rhombohedral Ga₂Hf₅N₃ (R3̄m), neutral interstitial Hf (Hfᵢ), relative to the pure elements, supercell of 40 atoms / DFT (PBEsol) / defect formation enthalpy ΔH_f: 2.4 eV
tetragonal CuRuNb (I4mm) / r2SCAN+D3(BJ)-ATM / near-Fermi-level density of states (DOS, window half-width ≈ 0.2 eV): 0.618 states/eV per atom / mean magnitude of the group velocity on the Fermi surface: 2.104 10⁵ m/s
(001)-oriented orthorhombic scandium digermanide surface (Cmcm), t_film = 9.4 Å / DFT (r2SCAN) / near-Fermi-level density of states (DOS, window half-width ≈ 0.2 eV): 0.375 states/eV per atom
cubic ordered Mg₀.₇₅Zn₀.₂₅Se (P4̄3m), Te atom occupying a Se lattice site (Te_Se), 12.5% Te-doped / hybrid DFT (HSE06) / unit-cell edge length a: 5.954 angstrom / average distance from the impurity site to the 4 nearest atoms: 2.693 angstrom / atomic volume change ΔΩ/Ω_0: 3.196 %
rhombohedral CoLa₂Ba (R3m) / PET-OMat-S (machine-learned potential) / volume per atom: 37 Å^3/atom
tetragonal Ca₆As₃O₂ (I4/mmm) / hybrid DFT (HSE06) / near-Fermi-level density of states (DOS, window half-width ≈ 0.4 eV): 0.443 states/eV per atom
PdNb₈, (001) thin film, slab thickness ca. 14 Å, Miller indices {110} in the underlying cubic lattice, Ta substitution at the outermost Nb positions / HISS+SOC / E_vac − E_F: 5.0 eV
tetragonal LaCaS₂ (P4/mmm) / hybrid DFT (HSE06) (remark: doubtful: it includes the strain energy of another functional's geometry) / enthalpy of formation: -2.3 eV atom⁻¹
D022 vanadium trialuminide (I4/mmm), Re atom occupying an Al lattice site (Re_Al) (site 2 of 2), sublattice concentration 1/27 / LAK / near-Fermi-level density of states (DOS, window half-width ≈ 0.4 eV): 0.390 states/eV per atom
monoclinic GaIn₅Y₆ (C2/m), neutral Y vacancy (V_Y) (next to 2 Ga, 6 In and 6 Y), relative to the pure elements, supercell of 36 atoms / hybrid DFT (HSE06) (remark: doubtful: it includes the strain energy of another functional's geometry) / defect formation enthalpy ΔH_f: 1.5 eV
rhombohedral Pd₆Ba₂SiAs (R3̄m) / hybrid DFT (HSE06) / near-Fermi-level density of states (DOS, window half-width ≈ 0.2 eV): 0.341 states/eV per atom
monoclinic InCuMg₂Se₄ (Cm), neutral Se vacancy (V_Se) (next to 1 In and 3 Mg), relative to the pure elements, supercell of 32 atoms / r2SCAN+D3(BJ)-ATM / defect formation enthalpy ΔH_f: 3.5 eV
(110)-oriented monoclinic CuAgCo surface (C2/m), t_film = 10.1 Å / DFT (r2SCAN) / magnetic moment per atom: 0.6 μ_B/atom
cubic SiC₂N₄ (Pn3̄m) / DD-RSH-CAM / computed width of the largest electronic gap close to E_F: 7.590 eV / computed energy of the lowest unoccupied state relative to the highest occupied state: 7.590 eV
tetragonal Cr₃Mo₂Ta₃N₄ (P4mm), neutral Mo vacancy (V_Mo) (site 1 of 2), supercell of 48 atoms / PBEsol+DMFT / highest long-lived on-site d-electron moment in the paramagnetic (PM) phase: 2.214 μ_B / largest equal-time local magnetic moment of any d shell: 2.759 μ_B
(001)-oriented monoclinic TiRbSe₂ surface (C2/c), t_film = 8.3 Å / hybrid DFT (HSE06) / ionization potential: 4.9 eV
cubic AgAuZrMg (F4̄3m), Ta atom occupying a Zr lattice site (Ta_Zr), sublattice concentration 1/8 / rMS-RPBEl / near-Fermi-level density of states (DOS, window half-width ≈ 0.4 eV): 0.441 states/eV per atom
(110)-oriented tetragonal SnAg surface (I4/m), t_film = 15.0 Å / DFT (LDA) / near-Fermi-level density of states (DOS, window half-width ≈ 0.2 eV): 0.383 states/eV per atom
Gd2Si2O7 (C2/m), Sb substituting for Si, 1 in 6 / DFT (r2SCAN) / ΔE_sub: 6.8 eV
LiTlCl4 (C2/m) / r2SCAN+D3(BJ) / average electron effective mass: 0.53 mₑ
monoclinic hafnium trisulfide (P2₁/m), Rh atom occupying a Hf lattice site (Rh_Hf), sublattice concentration 1/8 / rVV10 / net μ_spin per cell: 0.989 μ_B / largest single-site spin moment (m_max): 0.134 μ_B
triclinic AgBSe₂ (P1̄), 2D form, 1 ML / HSE06+D3 / computed energy gap: 2.5 eV
(110)-oriented orthorhombic NiCoFe₂ surface (Pmmm), t_film = 6.1 Å / DFT (PBEsol) / computed energy gap: 0.0 eV
(112̄0)-oriented trigonal RhRb₂F₆ surface (P3̄m1), t_film = 8.8 Å / hybrid DFT (HSE06) / magnetic moment per atom: 0.1 μ_B/atom
monoclinic CuRbTe₃ (C2/c) / r2SCAN+SOC / near-Fermi-level density of states (DOS, window half-width ≈ 0.4 eV): 0.348 states/eV per atom
(100)-oriented tetragonal ZrScSi surface (P4/nmm), t_film = 12.0 Å / DFT (r2SCAN) / average nearest-neighbour interatomic distance: 2.776 angstrom / film thickness t from the outermost nuclear positions: 10.35 angstrom / separation of the closest pair of atoms: 2.716 angstrom
orthorhombic Ni₂Y₅As (Fmmm), neutral interstitial As (Asᵢ), relative to the pure elements, supercell of 32 atoms / optPBE-vdW (remark: doubtful: it includes the strain energy of another functional's geometry) / defect formation enthalpy ΔH_f: -1.3 eV
cubic TlNaFr₂Cl₆ (Fm3̄m) / mTASK (remark: doubtful) / computed width of the largest electronic gap close to E_F: 5.677 eV
rhombohedral Ni₄SrO₈ (R3̄m), Pd atom occupying a Ni lattice site (Pd_Ni) (site 1 of 2), sublattice concentration 1/8 / PBEsol+DMFT / highest long-lived on-site d-electron moment in the paramagnetic (PM) phase: 1.002 μ_B / largest equal-time local magnetic moment of any d shell: 1.369 μ_B
tetragonal ordered Sr₁.₅Ca₀.₅CuSb (P4̄m2) / DFT (PBEsol) / incompressibility: 36 GPa
(112̄0)-oriented trigonal LiRbGeF₆ surface (P312), t_film = 7.8 Å / DFT (LDA) / ionization potential: 7.0 eV
hexagonal TaMo₂TiS₈ (P6̄m2) / GFN1-xTB (tight binding) (remark: doubtful: it relaxed to a cell whose proportions differ from the given one's by over 8%) / incompressibility: 56 GPa